DFT results

Formula & Symmetry & Functional & Result \\
\hline
BiNi$_{2}$SbO$_{6}$ & R3, No. 146 & r²SCAN+U & 15 component of the elastic stiffness tensor in Voigt notation 11.3 GPa \\
(H$_{3}$O)Al(H$_{5}$O$_{2}$)F$_{5}$·2H$_{2}$O & Pc, No. 7 & r²SCAN+rVV10 & 46 component of the elastic stiffness tensor in Voigt notation -4.2 GPa \\
HfTa$_{3}$C$_{2}$As$_{2}$ & P3m1, No. 156 & r²SCAN & 11 component of the elastic stiffness tensor in Voigt notation 363 GPa; 12 component of the elastic stiffness tensor in Voigt notation 118 GPa; 13 component of the elastic stiffness tensor in Voigt notation 157 GPa; 33 component of the elastic stiffness tensor in Voigt notation 397 GPa; 44 component of the elastic stiffness tensor in Voigt notation 182 GPa; 14 component of the elastic stiffness tensor in Voigt notation -3.2 GPa \\
SrCaPtGa & Amm2 & r²SCAN & 11 component of the elastic stiffness tensor in Voigt notation 70.1 GPa; 12 component of the elastic stiffness tensor in Voigt notation 30.3 GPa; 13 component of the elastic stiffness tensor in Voigt notation 21.7 GPa; 22 component of the elastic stiffness tensor in Voigt notation 59.4 GPa; 23 component of the elastic stiffness tensor in Voigt notation 33.4 GPa; 33 component of the elastic stiffness tensor in Voigt notation 51.7 GPa \\
NiMn$_{2}$Fe$_{3}$(PO$_{4}$)$_{6}$ & P1, No. 1 & r²SCAN+U & 45 component of the elastic stiffness tensor in Voigt notation 5.5 GPa; 46 component of the elastic stiffness tensor in Voigt notation -0.2 GPa; 56 component of the elastic stiffness tensor in Voigt notation -10.0 GPa \\
LuTa$_{3}$O$_{9}$ & P2$_{1}$/m, No. 11 & r²SCAN & 46 component of the elastic stiffness tensor in Voigt notation -5.8 GPa \\
BaY$_{2}$Se$_{4}$ & Cmcm, No. 63 & r²SCAN+rVV10 & 11 component of the elastic stiffness tensor in Voigt notation 108 GPa; 12 component of the elastic stiffness tensor in Voigt notation 38.7 GPa; 13 component of the elastic stiffness tensor in Voigt notation 32.9 GPa; 22 component of the elastic stiffness tensor in Voigt notation 82.9 GPa; 23 component of the elastic stiffness tensor in Voigt notation 46.4 GPa; 33 component of the elastic stiffness tensor in Voigt notation 85.5 GPa \\
ZnGeF$_{4}$ & P$\bar{1}$, No. 2 & r²SCAN+rVV10 & 45 component of the elastic stiffness tensor in Voigt notation -4.7 GPa; 46 component of the elastic stiffness tensor in Voigt notation -0.8 GPa; 56 component of the elastic stiffness tensor in Voigt notation -0.8 GPa \\
yttrium oxyfluoride & Pnma, No. 62 & r²SCAN & 11 component of the elastic stiffness tensor in Voigt notation 240 GPa; 12 component of the elastic stiffness tensor in Voigt notation 133 GPa; 13 component of the elastic stiffness tensor in Voigt notation 74.9 GPa; 22 component of the elastic stiffness tensor in Voigt notation 253 GPa; 23 component of the elastic stiffness tensor in Voigt notation 85.2 GPa; 33 component of the elastic stiffness tensor in Voigt notation 280 GPa \\
CaYMg2 & P4/mmm & r²SCAN & 11 component of the elastic stiffness tensor in Voigt notation 47.1 GPa; 12 component of the elastic stiffness tensor in Voigt notation 30.9 GPa; 13 component of the elastic stiffness tensor in Voigt notation 26.2 GPa; 33 component of the elastic stiffness tensor in Voigt notation 48.9 GPa; 44 component of the elastic stiffness tensor in Voigt notation 33.7 GPa; 66 component of the elastic stiffness tensor in Voigt notation 40.2 GPa \\
CeNBr & P4/nmm, No. 129 & r²SCAN+rVV10 & 11 component of the elastic stiffness tensor in Voigt notation 161 GPa; 12 component of the elastic stiffness tensor in Voigt notation 49.3 GPa; 13 component of the elastic stiffness tensor in Voigt notation 29.1 GPa; 33 component of the elastic stiffness tensor in Voigt notation 23.9 GPa; 44 component of the elastic stiffness tensor in Voigt notation 27.4 GPa; 66 component of the elastic stiffness tensor in Voigt notation 70.1 GPa \\
KGe3As3 & Pnma & r²SCAN+rVV10 & 11 component of the elastic stiffness tensor in Voigt notation 36.1 GPa; 12 component of the elastic stiffness tensor in Voigt notation 23.8 GPa; 13 component of the elastic stiffness tensor in Voigt notation 5.2 GPa; 22 component of the elastic stiffness tensor in Voigt notation 105 GPa; 23 component of the elastic stiffness tensor in Voigt notation 6.8 GPa; 33 component of the elastic stiffness tensor in Voigt notation 20.5 GPa \\